Simulation summary

- adsorbed Ru(CO)$_2$ on Ru(0001) with preadsorbed O at 9.8 atoms/nm², cell cross-section 1.02 nm^2: r²SCAN+rVV10//rev-vdW-DF2 (remark: the same calculation in rev-vdW-DF2 missed its lab check on clean surfaces; a ligand is bound by another atom than usual) ΔΔE_ads vs. clean surface (positive = weaker binding) 1.06 eV
- CHOH_ad on the iridium (111) facet already bearing Cp ligands at a surface density of 1.9 nm⁻², cell cross-section 1.61 nm^2: r²SCAN+rVV10//rev-vdW-DF2 (remark: the same calculation in rev-vdW-DF2 missed its lab check on clean surfaces; the layer has a lower arrangement that the search missed; the clean surface's cell may differ in width) ΔΔE_ads vs. clean surface (positive = weaker binding) 0.16 eV
- MoH2(EtCp)2 adsorbed on Mo(110) precovered with 9.1 O per nm², cell cross-section 1.75 nm^2: RPBE//rev-vdW-DF2 (remark: the same calculation in rev-vdW-DF2 missed its lab check on clean surfaces; an adsorbate's ring lies on the surface, and has nearly left its metal; it may split as it lands) ΔΔE_ads vs. clean surface (positive = weaker binding) 1.62 eV
- SiHI2 adsorbed on Si-terminated Mo3Si(110) precovered with 3.0 CO per nm², 1.35 nm² cell: RPBE//rev-vdW-DF2 (remark: the same calculation in rev-vdW-DF2 missed its lab check on clean surfaces; an adsorbed state may be short-lived) ΔΔE_ads vs. clean surface (positive = weaker binding) 0.07 eV
- RhCp(CO)2 adsorbed on Rh(211) precovered with 7.9 O per nm², 1.78 nm² cell: r²SCAN+rVV10//rev-vdW-DF2 (remark: the same calculation in rev-vdW-DF2 missed its lab check on clean surfaces; the layer rearranges into a higher form than its reference, and a lower one may exist; an adsorbate's ring lies on the surface, and has nearly left its metal; a bond is so stretched that an adsorbate may be little more than its pieces; it may split as it lands; the slab's lower magnetic state isn't used) ΔΔE_ads vs. clean surface (positive = weaker binding) 2.52 eV